Simulation summary

Calculations on ZrCl3 (space group C2/m) with r2SCAN+rVV10 (remark: without LO-TO splitting) yield a highest zone-center phonon frequency of 348 cm⁻¹.
Calculations on Ca3Ga5 (space group Cmcm) with r2SCAN (remark: without LO-TO splitting) yield a highest zone-center phonon frequency of 214 cm⁻¹.
Calculations on Mn2Os(CN)6 (space group P-31m) with r2SCAN (remark: without LO-TO splitting) yield a highest zone-center phonon frequency of 2150 cm⁻¹.
With r2SCAN, we obtain for CaMg2As2 (space group P-3m1) (remark: without LO-TO splitting) a highest zone-center phonon frequency of 282 cm⁻¹.